First-principles data

hydroxylated (101) face of α-cristobalite SiO2 with 4.9 OH nm⁻² present as single silanols, band of the umbrella of CH3 bonded to C (one mode per cell) at the reacting site after the step Hf-O-H* + ZnEt2 → Hf-O-ZnEt* + C2H6 (earlier: HfCl4 binds at O-H and loses Cl as HCl, then H2O replaces the grafted group's Cl with OH, releasing HCl (three times)), simulation cell of 1.6 nm² by rev-vdW-DF2 (remark: not checked against measurements; the product may have lower forms) → infrared intensity per cell for polarization perpendicular to the surface 0.4 km/mol
Si(001)-(2×1) surface terminated with hydrogen except at the reaction site, band of the rock of CH3 bonded to Ge (2 modes per cell) at the reacting site after the step SiH3CH3(g) → SiH3* + CH3* (at neighbouring atoms of two dimers in one row (bare Ge and bare Ge)), simulation cell of 2.4 nm² by rev-vdW-DF2 (remark: not checked against measurements; the product may have lower forms) → infrared intensity per cell for polarization perpendicular to the surface 0.4 km/mol
(10-10) face of AlN whose topmost Al atoms each carry one NH2 and whose topmost N atoms each carry one H, band of the antisymmetric deformation of CH3 bonded to Si (6 modes per cell) at the reacting site after the step N-H* + SiMe3(NMe2) → N-SiMe3* + HNMe2, simulation cell of 0.9 nm² by r2SCAN+rVV10 (remark: not checked against measurements; the product may have lower forms) → infrared intensity per cell for polarization perpendicular to the surface 10 km/mol
Mo(110) with no preadsorbed species, band of the antisymmetric Si-F stretch of F bonded to Mo and Si (one mode per cell) at the reacting site before the step F* + SiF3* → SiF4 (earlier: SiF4 dissociates at its bond to F), simulation cell of 1.1 nm² by r2SCAN+rVV10 (remark: not checked against measurements) → infrared intensity per cell for polarization perpendicular to the surface 4.5 km/mol
Ru(0001) with no preadsorbed species, band of the skeletal bend at C bonded to Ni, O and Ru (mixed with the skeletal bend at Ni bonded to three C and three Ru; skeletal bend at Ru bonded to C, Ni and 9 Ru; the higher in wavenumber of 2 such; 2 modes per cell) at the reacting site after the step Ni(CO)4 → Ni(CO)3* + CO*, simulation cell of 1.0 nm² by DFT (PBEsol) (remark: not checked against measurements; the product may have lower forms) → infrared intensity per cell for polarization perpendicular to the surface 0.1 km/mol
(10-10)-oriented β-Si3N4 with 4.5 NH2 and 4.5 NH surface species per nm², band of the antisymmetric N-H stretch of hydrogen-bonded NH2 bonded to Si (one mode per cell) at the reacting site after the step N-H* + SiMe3(NMe2) → N-SiMe3* + HNMe2, simulation cell of 1.3 nm² by r2SCAN+rVV10 (remark: not checked against measurements; the product may have lower forms) → infrared intensity per cell for polarization perpendicular to the surface 8.0 km/mol
Al(111) with no preadsorbed species, band of the umbrella of CH3 bonded to Si (3 modes per cell) at the reacting site before the step SiMe3* → SiMe2* + Me* (earlier: SiMe3(NMe2) dissociates at its bond to NMe2), simulation cell of 1.1 nm² by r2SCAN+rVV10 (remark: not checked against measurements) → infrared intensity per cell for polarization perpendicular to the surface 5.6 km/mol
amorphous InGaZnO4 with 6.9 OH/nm², band of the O-H stretch of hydrogen-bonded OH bonded to Ga and In (the lower in wavenumber of 2 such; one mode per cell) at the reacting site before the step O-H* + O-SiH2(NEt2)* → (O)2SiH2* + HNEt2 (earlier: SiH2(NEt2)2 binds at O-H and loses NEt2 as HNEt2), simulation cell of 1.2 nm² by DFT (PBEsol) (remark: not checked against measurements; one small patch, and a learned potential made the glass; rough, from few k-points) → IR band intensity per simulation cell (sum over both field directions parallel to the surface) 1000 km/mol
Ge(110) surface with all other sites capped by H, band of the umbrella of CH3 bonded to Si (one mode per cell) at the reacting site after the step SiH3CH3(g) → SiH2CH3* + H* (at two bonded surface atoms (bare Ge and bare Ge)), simulation cell of 1.4 nm² by DFT (PBEsol) (remark: not checked against measurements; the product may have lower forms) → infrared intensity per cell for polarization perpendicular to the surface 4.2 km/mol
hydroxylated monoclinic ZrO2(-111), with 4.5 bridging OH per nm², band of the O-H stretch of OH bonded to Hf and Zr (one mode per cell) at the reacting site after the step O-HfCl3* + H2O → O-HfCl2(OH)* + HCl (earlier: HfCl4 binds at O-H and loses Cl as HCl), 1.3 nm² cell by r2SCAN+rVV10 (remark: not checked against measurements; the product may have lower forms) → infrared intensity per cell for polarization perpendicular to the surface 1.9 km/mol
W(110) with no preadsorbed species, band of the skeletal bend at C bonded to three C and Ru (the 3rd highest in wavenumber of 3 such; 2 modes per cell) at the reacting site after the step Ru(dmbd)(CO)3 → Ru(dmbd)(CO)2* + CO* (dmbd = 2,3-dimethylbutadiene), simulation cell of 1.1 nm² by r2SCAN+rVV10 (remark: not checked against measurements; the product may have lower forms) → infrared intensity per cell for polarization perpendicular to the surface 1.2 km/mol
TiN(100) (bare), band of the antisymmetric Ti-N stretch of N bonded to Mo and five Ti (the lower in wavenumber of 2 such; one mode per cell) at the reacting site after the step MoO2Cl2 → MoO2Cl* + Cl*, simulation cell of 1.2 nm² by rev-vdW-DF2 (remark: not checked against measurements; the product may have lower forms) → infrared intensity per cell for polarization perpendicular to the surface 0.0 km/mol